Calculated properties

Compound	Space group	System	Functional	Electron-phonon resistivity at 300 K [μΩ·cm]	measured
LaCoIn5	No. 123	-	DFT (r2SCAN)	15.4	-
Ag2Cu3	No. 166	-	DFT (PBEsol)	4.3	-
Y2ScZrP4	P2/m	-	DFT (r2SCAN)	16.9	-
Mo3N	No. 167	-	DFT (r2SCAN)	41.9	-
Ba2InSi3	Cm	-	DFT (PBEsol)	47.7	-
Rh4TiAl5	No. 123	on the lattice of Rh4CuAl5	DFT (PBEsol)	14.8	-
BaZnSnSi2	I-4m2	-	DFT (r2SCAN)	42.4	-
Ba2Al7Sn	No. 115	-	DFT (r2SCAN)	19.5	-
Cd3Zr	No. 123	-	DFT (PBEsol)	11.7	-
SrPd2Ga3	No. 191	-	DFT (PBEsol)	26.4	-
MoPt3	No. 139	-	DFT (PBEsol)	13.7	-
Ca2AlSi	Amm2	on the lattice of Ca2GaSi	DFT (PBEsol)	37.2	-
Y3NiIn2Al3	No. 189	-	DFT (r2SCAN)	28.1	-
NiVP2	No. 194	-	DFT (PBEsol)	24.3	-
TaRhZn2	No. 99	-	DFT (r2SCAN)	45.8	-
SrTi2Pt2	No. 139	on the lattice of SrZr2Pt2	DFT (PBEsol)	26.4	-
ZrWGe	No. 189	on the lattice of TiWGe	DFT (r2SCAN)	91.0	-
TaGeSi	No. 107	-	DFT (r2SCAN)	10.0	TaGeSi (P6222): resistivity 60 μΩ cm (298 K)
BaCuSn	No. 194	-	DFT (PBEsol)	35.2	-
ordered Zr0.5Ti0.5TaB2	No. 25	-	DFT (PBEsol)	14.7	-
TiVAl6	No. 123	-	DFT (PBEsol)	19.7	-
LaGaGe	No. 191	-	DFT (r2SCAN)	59.7	-
Pd4CuIn3	No. 123	on the lattice of Pd4CuAl3	DFT (r2SCAN)	4.4	-
Mo2Rh	I4/mmm	-	DFT (PBEsol)	8.9	-